Simulation summary

We ran vdW-DF2 on S on the N site in K₃N in P6₃/mcm, #193 (1 of 6 replaced) and found that its substitution energy is -4.44 eV.

When Ag on the Ge site in GeSb₄S₇ in P3̄m1, #164 (1 of 4 replaced) is calculated with HSE06 hybrid DFT (remark: doubtful: it includes the strain energy of another functional's geometry), the substitution energy is 0.22 eV.